| crystal | symmetry | case | theory | remark | result |
|---|---|---|---|---|---|
| amino-functionalized (001) facet of monoclinic-phase HfO$_{2}$, carrying 3.8 NH$_{2}$ bridges and 3.8 OH bridges per nm² | - | surface Hf atom (bonded to 5 O and N, and to O of the adsorbate; 1.3 Å below the adsorbate-free surface's top heavy atom) beside reacted W(CO)6 (turned into C6H2NO6W (with NH2 from the slab, on Hf)), surface concentration Γ = 0.95 nm⁻² | HSE06 ΔSCF on r2SCAN+rVV10 geometries | its lab check passed, but had no case like this; the surface is metastable, as it has a lower form; its calibration, in a metal, may not carry over; other products may be lower; less sure for a transition metal in a compound | Hf 4f7/2 binding energy (referenced to the vacuum level of the adsorbate-free surface, calibrated to one measured line) 20.62 eV |
| amorphous In-Ga oxide (In:Ga = 3:1) | - | O atom (neighbours Ga at 2.02 Å (which has 5 O), In at 2.19 Å (5 O), In at 2.30 Å (6 O), In at 2.37 Å (6 O)), defect-free, quenched sample 6 | HSE06 ΔSCF on r2SCAN geometries | not checked against measurements; a learned potential made the glass | O 1s core-level binding energy shift relative to the O average in the defect-free film 0.20 eV |
| Zn solute atom at a CSL interface of Cu(111) and Ti(0001) | - | 0.66 nm² of interface per solute atom, supercell with 4:3 surface cells, rotation angle 30°, in-plane strains in Ti of -0.6% and -0.6% | GGA-PBEsol | the same calculation in r2SCAN missed its lab check; an idealized interface, with no sites tried inside the Ti; the conductor would break within itself first | Rice-Wang change in work of separation per solute atom, solute on the Cu fracture surface (negative if embrittling) -0.24 eV |
| amorphous InZnO_x (In/Zn = 1/1) | - | O atom (bonded to 3 In and 1 Zn; 2.84 Å from the defect) at interstitial H (charge -1; as a hydroxyl; nearest metals In at 2.5 Å, In at 2.7 Å, In at 2.8 Å, In at 2.8 Å and In at 3.1 Å) | r²SCAN | such values missed their lab check; a learned potential made the glass; it may ionize in a larger cell; metals trap two of the electrons, and in HSE06 such forms are almost never as stable as charge +1; the sign means little, as η is near 1 | C_Q(¹⁷O) 1.21 MHz; electric-field-gradient (EFG) asymmetry η 0.97 |
| TaC | Fm-3m | free-standing 1.27 nm diameter [110] nanowire, 36 atoms per repeat, as Ta18C18 | r²SCAN | magnetic here, unlike the bulk, perhaps spuriously; functionals differ widely on its moments; its moments gain little, and may vanish with more k-points | max. site magnetic moment 0.20 Bohr magnetons; minimum local magnetic moment (negative if antiparallel to the largest) -0.17 Bohr magnetons; summed site magnetic moments Σm_i per 36-atom cell 0.10 Bohr magnetons |
| HfZrO4 | Pc | Sc on Hf's site next to a vacancy of O, an ordered alloy, in its lowest form at each charge | HSE06 | the supercell may bias an open shell's anisotropy; not checked against measurements | change in defect formation energy at -1.5% volumetric strain under hydrostatic deformation, charge state 0 -15 meV; change in defect formation energy at +1.5% volumetric strain under hydrostatic deformation, charge state 0 7 meV; formation enthalpy change of the defect in charge state 0 with -2% equibiaxial strain in the (001) plane -119 meV; formation enthalpy change of the defect in charge state 0 with +2% equibiaxial strain in the (001) plane 43 meV; formation energy change ΔE$_{form}$ of the defect in charge state 0 (uniaxial stress ∥ [100], -1% strain) -27 meV; formation energy change ΔE$_{form}$ of the defect in charge state 0 (uniaxial stress ∥ [100], +1% strain) 21 meV |
| amorphous InGaO_x (In/Ga = 1/1) | - | Ga atom (bonded to 5 O at 1.82 to 2.10 Å), melt-quench model no. 6, without defects | r²SCAN | such values missed their lab check; a learned potential made the glass | ⁷¹Ga quadrupole coupling constant (C_Q) -16.5 MHz; electric-field-gradient (EFG) asymmetry η 0.15 |
| amorphous InGaO_x (In/Ga = 2/1) | - | O atom (bonded to 3 In and 1 Ga at 1.86 to 2.31 Å), melt-quench model no. 8, without defects | HSE06 on r2SCAN geometries | such values missed their lab check; a learned potential made the glass | C_Q(¹⁷O) -2.70 MHz |